Task: estimate the transition-state theory on ωB97M-V//r2SCAN+rVV10 result for Si2H6 adsorbed on a-SiO2 in the dried state (surface concentration of free OH: 1.4/nm²) with Si sites that are strained and exposed (A = 1.45 nm², P = 10 Pa) (remark: not checked against measurements; a lower, reacted state exists; one patch of a glass that a learned potential made; the slab has a lower form).
Answer: log10 of the equilibrium fractional coverage by the intact molecule, ignoring reactions (250 °C) -6.7